Calculated properties

Compound, Space group, System, Theory, Elastic strain energy [meV/atom], Tension-positive uniaxial stress [GPa]
wurtzite CdTe, "P6₃mc, no. 186", +1.5% strain applied along the [1-100] axis, PET-OMat-S+D3(BJ) (machine-learned potential), 0.830, 0.512
MoFeB₈, "C2/m, no. 12", "uniaxial ε_[010] = -2.25%, ε_⊥ = 0", MACE-MPA-0 (machine-learned potential), 5.547, -10.06